Calculated properties

According to r2SCAN meta-GGA, the (-111) surface of Zr3TiO8 [P1] has a surface energy of 1.18 J/m².
According to r2SCAN+U, KCuO [Cmcm] has a density of 3.10 g/cm³. In experiments on KCuO (KAgO type, I-4m2), the density is 3.32 g/cm³ (X-ray density).
At the r2SCAN+rVV10 level, Na2Ag4PbBr4Cl4 [I4/mmm] shows a volume of 24.6 Å³ per atom.
At the r2SCAN+rVV10 level, Tl3Al5As8 [P-4] shows a density of 5.57 g/cm³, an energy above competing phases of 54 meV/atom and a cohesive energy of 3.48 eV/atom.